First-principles data

PBEsol predicts that Hf3AlN (space group Cmcm, #63) has a density of states within about 0.4 eV of the Fermi energy of 0.502 states/eV per atom.
r2SCAN+rVV10 gives chlorine on the selenium site in HfSSe (space group P-6m2, #187) (1-in-8 replacement) (remark: doubtful) a density of states within about 0.4 eV of the Fermi energy of 0.227 states/eV per atom.
AM05 gives ordered PtGe0.5Si0.5 (space group Pmc2_1, #26) a density of states within about 0.4 eV of the Fermi energy of 0.267 states/eV per atom.
optB88-vdW predicts that a neutral native tin interstitial in Li3Ag3Sn2 (space group Pmm2, #25) ((001) biaxial strain ε = -1% (indexed on the ordered crystal's axes), 32 atoms per cell) has a density of states within about 0.4 eV of the Fermi energy of 0.243 states/eV per atom.
r2SCAN+SOC predicts that Ba5Si3 (space group P4/ncc, #130) has a density of states within about 0.4 eV of the Fermi energy of 0.489 states/eV per atom.
LDA gives germanium on the silicon site (site 1 of 2) in TiPtSi2 (space group Pmn2_1, #31) (25% Ge-doped) a density of states within about 0.4 eV of the Fermi energy of 0.450 states/eV per atom.
AM05 predicts that bismuth on the niobium site in TaNbW2C4 (space group P3m1, #156) (1-in-4 replacement) has a density of states within about 0.4 eV of the Fermi energy of 0.362 states/eV per atom.
vdW-DF-C09 predicts that zinc on the lithium site in CuAu-type LiBi (25% Zn-doped) has a density of states within about 0.4 eV of the Fermi energy of 0.356 states/eV per atom.
GFN1-xTB (tight binding) gives a neutral molybdenum monovacancy in NbMoS2Se2 (space group P-6m2, #187) (24-atom supercell) (remark: doubtful: it relaxed to a cell whose proportions differ from the given one's by over 8%) a density of states within about 0.4 eV of the Fermi energy of 0.829 states/eV per atom.
PBEsol gives a neutral bismuth antisite on the sodium site in NaBi3 (space group P6_3/mmc, #194) (24-atom supercell) a density of states within about 0.4 eV of the Fermi energy of 0.502 states/eV per atom.
PBE predicts that Ta substituting for Ti in Hf3TiC4 (space group Pmmm) (1 in 4) has a density of states within about 0.4 eV of the Fermi energy of 0.155 states/eV per atom.
PBEsol predicts that Zn substituting for Fe in Fe2O3 (space group R-3c) (1 in 16) has a density of states within about 0.4 eV of the Fermi energy of 0.705 states/eV per atom, a spin polarisation of the electronic states near the Fermi level of -77.82 %, a net spin magnetisation per cell of 16 Bohr magnetons and a maximum site-projected spin moment of 1.020 Bohr magnetons.
PBEsol predicts that CsSrGa4H4 (space group P2/m, #10) has a density of states within about 0.4 eV of the Fermi energy of 0.179 states/eV per atom.
LDA predicts that Zr2TiNb3 (space group P-6m2, #187) has a density of states within about 0.4 eV of the Fermi energy of 1.374 states/eV per atom.
r2SCAN gives InSbTe3 (space group P-1) (remark: doubtful) a density of states within about 0.4 eV of the Fermi energy of 0.243 states/eV per atom.
PBE gives a neutral iridium monovacancy in IrCo2 (space group Immm, #71) ((010)-oriented, in-plane biaxial strain of +4.5%, supercell size 24 atoms) a density of states within about 0.4 eV of the Fermi energy of 1.573 states/eV per atom, a net spin magnetisation per cell of 0.006 Bohr magnetons and a maximum site-projected spin moment of 1.649 Bohr magnetons.